Calculated properties

tetragonal Y2PdAg (P4/mmm), biaxially strained by +1% in the (110) plane; HSE06 (remark: without LO-TO splitting); maximum zone-center phonon frequency (no LO-TO splitting) 163 cm-1
orthorhombic YGaAl2N4 (Pmm2); HSE06 (remark: without LO-TO splitting); maximum zone-center phonon frequency (no LO-TO splitting) 731 cm-1
tetragonal YScIn2N4 (P4mm), biaxially strained by -2% in the (001) plane; r2SCAN (remark: without LO-TO splitting); maximum zone-center phonon frequency (no LO-TO splitting) 600 cm-1
rhombohedral V4Nb (R-3m); PET-MAD-S 1.6 (machine-learned potential) (remark: without LO-TO splitting); maximum zone-center phonon frequency (no LO-TO splitting) 226 cm-1